Compound & Symmetry & Case & Theory & Remark & Result \\
\hline
gaseous GeH(CF3) & - & name: hydrido(trifluoromethyl)germanium & ωB97M-V//ωB97X-D3(BJ) & - & root-mean-square orbital radius r$_{rms}$ of the electron removed by vertical ionization 1.8 Å \\
IGZO & P2/m & complex formed by a Ga monovacancy and Si replacing Ga, Ga and Zn ordered in rows, charge -2, atom: O with 1 Ga at 1.80 Å and 2 Zn at 1.89 to 2.00 Å, 2.2 Å from the defect & r²SCAN & - & ground-state q$_{Bader}$(O) -1.26 e; Bader charge difference Δq of O (defective minus pristine crystal) 0.04 e \\
vacant S site near the amorphous Al$_2$O$_3$/monolayer MoS$_2$ interface & - & interface 2, 1.5 Å into the single-layer MoS$_2$, bonded to 3 Mo & HSE06+D3(BJ) & one site in one model; a nearby site is lower; a lower state of another sort isn't counted; a broken-symmetry spin state; this method missed its lab check; includes rebonding & vertical level above valence band of monolayer MoS2 (charge -1 to -2) 2.32 eV; ionic relaxation energy in charge state -2 after a vertical transition from charge state -1 0.22 eV; vertical level above valence band of monolayer MoS2 (charge -2 to -1) 1.95 eV; ionic relaxation energy in charge state -1 after a vertical transition from charge state -2 0.15 eV; configuration-coordinate difference ΔQ between the -1 and -2 charge states 3.6 amu^½ Å \\
the reaction NbBr5(g) + 13/2 SiH2I2(g) → NbSi2(s) + 5/4 SiBr4(g) + 13/4 SiI4(g) + 13/2 H2(g) & - & - & rev-vdW-DF2 & this method missed its lab check, putting depositions too far uphill & electronic energy of reaction -2.10 eV; reaction free energy ΔG(T = 200 °C, p$_i$ = 1 bar for each gas) -3.35 eV; reaction free energy ΔG(T = 300 °C, p$_i$ = 1 bar for each gas) -3.57 eV; reaction free energy ΔG(T = 400 °C, p$_i$ = 1 bar for each gas) -3.80 eV \\